{"compound": "rhombohedral ScZrPt2Sn2", "space_group": "R3m, #160", "method": "r²SCAN", "nearest-neighbour Zr–Pt distance [angstrom]": 2.74, "nearest-neighbour Pt–Sn distance [angstrom]": 2.75, "nearest-neighbour Sc–Pt distance [angstrom]": 2.77}
{"compound": "tetragonal Sr2Pd3Ga4Ge", "space_group": "P-4m2, #115", "method": "r²SCAN", "n(Ge 4s) per atom summed over filled states": 1.4, "Ge 4s-band center vs. EF (occupied states) [eV]": -8.53, "n(Ge 4p) per atom summed over filled states": 2.9, "Ge 4p-band center vs. EF (occupied states) [eV]": -3.47}
{"compound": "monoclinic CuPdTeO6", "space_group": "C2/c, #15", "method": "r²SCAN", "ΔHf [eV per atom]": -0.75}
{"compound": "hexagonal Ti4C3As", "space_group": "P6_3/mmc, #194", "method": "r²SCAN", "interband contribution to ε2 at 0.5 eV": 52, "interband contribution to ε2 at 0.75 eV": 43, "interband contribution to ε2 at 1 eV": 45, "interband contribution to ε2 at 1.25 eV": 29, "interband contribution to ε2 at 1.5 eV": 19, "interband contribution to ε2 at 2 eV": 17}
{"compound": "monoclinic Rb2BiUTe4", "space_group": "P2/m, #10", "method": "r2SCAN+rVV10 shifted to the HSE06 gap", "589 nm refractive index along an indicatrix axis inclined at 4° to a": 2.56, "n (λ = 589 nm, E nearly ⊥ ab)": 2.71, "refractive index at 589 nm for light polarized along b": 2.73}
{"compound": "trigonal AgCuMnCl6", "space_group": "P-31c, #163", "method": "HSE06", "calculated min. direct gap [eV]": 0.26}
{"compound": "triclinic Y6NiBr10", "space_group": "P-1, #2", "method": "r2SCAN+rVV10", "elastic constant C24 [GPa]": -0.2, "elastic constant C25 [GPa]": -1.2, "elastic constant C26 [GPa]": -9.1, "elastic constant C34 [GPa]": -10.1, "elastic constant C35 [GPa]": -5.7, "elastic constant C36 [GPa]": 1.4}
{"compound": "monoclinic In2Po5", "space_group": "C2/m, #12", "method": "r2SCAN+rVV10 shifted to the HSE06 gap", "refractive index in the long-wavelength limit": 4.22, "optical dielectric constant": 17.8, "real refractive index (589 nm)": 4.61, "birefringence in the long-wavelength limit": 1.040, "birefringence at a wavelength of 589 nm": 0.304, "threshold energy for direct absorption of 1 per micrometer [eV]": 0.94}